Simulation summary

Calculations on an O atom (in C3NiO3; bonded to C; O-C 1.14 Å) of reacted Ni(CO)4 (split into C3NiO3 (on Al and Ni) and CO (on Ni)) on NiAl(110) (clean surface) (coverage 1.08 per nm²) with RPBE ΔSCF on r2SCAN+rVV10 geometries (remark: not checked against measurements; other products may be lower; a charge-transfer final state, so the main line may lie higher) yield an O 1s binding energy shift relative to O bonded to C in gas-phase Ni(CO)₄ (work function of the adsorbate-free surface added) of -2.67 eV. With r2SCAN+rVV10//rev-vdW-DF2, we obtain for the reaction Al(CH3CH(CH2)CH3)3(g) + Ti(C6H6)2(g) → TiAl(s) + 21/8 CH3C(CH2)CH3(g) + 9/2 CH3CCH(g) (remark: this method missed its lab check, putting depositions too far uphill) a ΔEel for the reaction of 9.61 eV, a Gibbs free energy of reaction at 200 °C and 1 bar partial pressure of each gas of 4.66 eV, a Gibbs free energy of reaction at 300 °C and 1 bar partial pressure of each gas of 3.72 eV and a Gibbs free energy of reaction at 400 °C and 1 bar partial pressure of each gas of 2.79 eV. Calculations on niobium substituting for gallium at the 180-degree domain wall on (21-30) in wurtzite GaN (an IDB* with a kink every 2½ cells, whose step moves those kinks, charge +2, one defect per 87 Å² of wall) with PBEsol on r2SCAN+rVV10 geometries (remark: not checked against measurements) yield a barrier to domain-wall motion in the defect-free reference, same wall area of 1.095 eV. With r2SCAN+rVV10, we obtain for the etch step (*O)2Si(CH3)2 + H2O(g) → (*O)2Si(CH3)(OH) + CH4(g) (H2O replacing CH3) on amorphous SiO2 with 4.1 Si-CH3 per nm² (at the Si that starts bonded to O at 1.64, O at 1.65, C at 1.84 and C at 1.85 Å, whose 1.85 Å bond breaks, 1.45 nm² cell) (remark: may include the release of crowding strain; one patch of a glass that a learned potential made; one site of one small amorphous model) a position of the slab's highest occupied electronic level after the step and loss of any gaseous product (vacuum level set to zero) of -7.73 eV, a lowest unoccupied orbital energy ε_LUMO of the slab relative to E_vac (post-step, any volatile product removed) of -1.32 eV and a change in outward dipole moment per cell after the reaction step and removal of any gaseous product, relative to the surface before the step of -0.16 e Å. With r²SCAN, we obtain for an O atom (bonded to 3 In; to 4 In without the defect; 2.91 Å from the defect) at interstitial H (charge -1; as a hydroxyl; nearest metals Ga at 2.3 Å, Zn at 2.5 Å, Ga at 2.6 Å, In at 2.8 Å and In at 2.8 Å) in amorphous In-Ga-Zn-O (In:Ga:Zn = 3:2:1) (remark: such values missed their lab check; a learned potential made the glass; metals trap two of the electrons, and in HSE06 such forms are almost never as stable as charge +1; includes a lasting rearrangement of the glass) a ¹⁷O C_Q of 5.30 MHz and a η (EFG) of 0.12. Calculations on the reaction CHCHCHCHCCHC* + O* → CCHCHCHCCHC* + OH* on Ir(111) with rev-vdW-DF2 (remark: this method missed its lab check) yield an activation energy Ea (reference: reactants adsorbed separately) of 1.57 eV. Calculations on Ni₃Mg₂P in #166 with r2SCAN + Boltzmann transport (remark: this method missed its lab check) yield an a-axis phonon-limited resistivity at 673 K of 61.1 micro-ohm cm, a ρph along the c axis at 673 K of 22.5 micro-ohm cm and an orientationally averaged phonon-limited resistivity at 673 K of 38.9 micro-ohm cm. With HSE06 (relaxed in HSE06), we obtain for a doubly H-occupied O vacancy in amorphous indium gallium zinc oxide (In:Ga:Zn = 5:1:6) (remark: a learned potential made the glass; not checked against measurements; a larger cell would probably lower r2SCAN's barrier at some sites) a site-to-site variation (1σ) in the lowest single-hop activation barrier for 2 metal–H → metal–H + hydroxyl with net charge 0 of 0.22 eV and a site-to-site standard deviation of the minimum single-hop activation energy for 2 M–H → H₂ (q = 0) of 0.19 eV. With LDA, we obtain for wurtzite-type Al₀.₇₅Sc₀.₂₅N with gallium substituted on 8.33% of the cation sites ((0001) film at -2% biaxial strain, one quasi-random Al32Sc12Ga4N48 cell, uniform polarization reversal through the layered hexagonal structure) (remark: the same calculation in r2SCAN+rVV10 missed its lab check; real films switch at far lower fields) an Ec,int from the path's maximum slope, forward direction of 34.8 MV/cm and an Ec,int from the path's maximum slope, backward direction of 34.3 MV/cm. Calculations on an ordered monolayer of the sulfonic acid C4H10O3S (R-SO3H → RSO3* + H*, R = butyl, H* on a surface anion) on bare α-Al2O3(0001) (2.56 molecules per nm², 1 per cell) with optB88-vdW on rev-vdW-DF2 geometries (remark: not checked against measurements) yield a ΔE_rxn per molecule (vs uncoated surface + gas, negative if favourable) of -3.48 eV. Calculations on an O atom (neighbours Ga at 1.87 Å (which has 4 O), Zn at 2.01 Å (4 O), In at 2.14 Å (5 O), In at 2.43 Å (5 O)) in low-density non-crystalline InGaZnO₄ (mass density 5.53 g/cm³) (defect-free, quenched sample 4, 1 eV broadening, energy scale calibrated to ZnO's measured peak) with r2SCAN with a full core hole (remark: such values missed their lab check; a learned potential made the glass) yield an O K-edge absorption threshold (taken at a cross-section of 0.25 Mb) of 532.34 eV, a center of gravity of the O K-edge absorption from 528 to 548 eV of 538.28 eV, a photon energy of the 1st of 2 absorption maxima at the oxygen K edge of 534.1 eV and an energy of the 2nd of 2 peaks in the O K-edge XANES of 535.5 eV. With TASK on r2SCAN geometries, we obtain for Sn-doped 4H-SiC (P6₃mc, 1.0×10²¹ cm⁻³, 2.08% of C sites substituted) (periodic array of neutral dopants, site beside 4 Si (hexagonal), at the undoped r2SCAN lattice, site symmetry 3m, no spin-orbit coupling) (remark: not checked against measurements; another form is close in energy, and other methods may prefer it; the valence band edge is ill-defined) a calculated average energy of the dopant-induced band in the gap above Ev of 0.70 eV, a calculated lowest energy of the dopant-induced band in the gap, referenced to the top of the valence band of 0.52 eV, a calculated upper limit of the impurity-induced band of gap states above the valence band maximum (VBM) of 0.86 eV, an occupancy of the in-gap impurity band of 100 %, a Sn character of the in-gap impurity band of 33 % and an in-gap IB weight on the NN atoms of Sn of 19 %. With r2SCAN-D4/SMD//B3LYP-D4, we obtain for the aqueous cleavage of the B-N bond of B(NH2)(OH)-NHB(NH2)2 (a cluster model of boron nitride) by HF2⁻ (3 further explicit waters, etchant at 1 mol/L, associative path) (remark: this method missed its lab check) a Gibbs free energy of activation ΔG‡ at 25 °C for the greatest climb from the reactants or any previously reached minimum of 43.7 kJ/mol and a log10(k_Eyring/s⁻¹) per bond at 25 °C with 1 mol/L etchant of 5.1. With PBEsol, we obtain for charge-compensated Y/Ga co-doped polar orthorhombic ZrO₂ (Pca2_1) with Y on 6.25% and Ga on 6.25% of cation sites and vacancies on 3.12% of O sites (stress-free, one quasi-random Zr28Y2Ga2O62 cell) (remark: not checked against measurements) an average high-frequency dielectric constant ε∞ of 5.33. With PBEsol ΔSCF on r2SCAN+rVV10 geometries, we obtain for a surface Ti atom (bonded to 5 N, and to Cl of the adsorbate; 0.1 Å above the adsorbate-free surface's top heavy atom) beside the adsorbed product of the step HfCl4 → HfCl3* + Cl* on TiN(100) (clean surface) (coverage 0.86 per nm²) (remark: its lab check passed, but had no case like this; the program warned about the relaxation's electronic state; the product may have lower forms) a Ti 2p3/2 binding energy shift relative to the substrate peak of 0.43 eV. Calculations on a substitutional nitrogen impurity (N_O) in amorphous In-Ga-Zn-O of composition In:Ga:Zn = 2:3:1 (at an O site originally bonded to Ga at 1.86 Å, Zn at 2.05 Å, In at 2.10 Å, In at 2.30 Å) with HISS (remark: a learned potential made the glass; not checked against measurements, and a related check on crystals missed; one site in one model) yield a charge-state transition level (+/-) under the CBM of 1.17 eV and a charge-state transition level (+/-) referenced to the VBM of 2.28 eV.